Calculated properties

Formula & Symmetry & Case & Method & Remark & Result \\
\hline
WCu2Ni & #139 & - & PBEsol & - & formation energy 0.3 eV atom⁻¹ \\
PtZnC4N4 & #132 & - & HSE06 & - & computed E_g^dir 5.583 eV \\
ordered CdS0.2Te0.8 & #119 & - & PBEsol & - & bulk modulus B_0 45 GPa \\
Ti3Rh & Fm-3m & - & PBEsol & not the ground state; without LO-TO splitting & highest-frequency Γ mode without LO–TO splitting 217 cm⁻¹ \\
BaCaAsF & #129 & - & HSE06 & - & cell volume per atom 27 Å^3/atom \\
Hf5BN4 & #87 & - & r²SCAN+rVV10+SOC & - & density of states within about 0.2 eV of the Fermi energy 0.242 states/eV per atom \\
Zr2WSi6 & #21 & - & HSE06 & - & density of states within about 0.2 eV of the Fermi energy 0.191 states/eV per atom \\
VPdNi2Ge2 & #99 & external pressure of 15 GPa & HISS & - & computed E_g 0.0 eV \\